Computed values

| Compound | Symmetry | Functional | Remark | Result |
|---|---|---|---|---|
| CaTi2O2(PO4)2 | Fdd2 | DFT-r2SCAN | signs depend on the cell's orientation | second-harmonic generation coefficient d33 9.99 pm/V; second-harmonic generation coefficient d31 9.13 pm/V; second-harmonic generation coefficient d32 1.51 pm/V |
| sulvanite-type copper vanadium telluride | - | DFT-r2SCAN | signs depend on the cell's orientation | second-harmonic generation coefficient d14 -30.8 pm/V |
| Sr2ZnSbAs | Cmc21 | DFT-r2SCAN | signs depend on the cell's orientation | second-harmonic generation coefficient d31 26.9 pm/V; second-harmonic generation coefficient d33 -3.51 pm/V; second-harmonic generation coefficient d32 -1.54 pm/V |
| zinc hafnium nitride (ZnHfN2) | I-42d | DFT-r2SCAN | signs depend on the cell's orientation | second-harmonic generation coefficient d14 23.7 pm/V |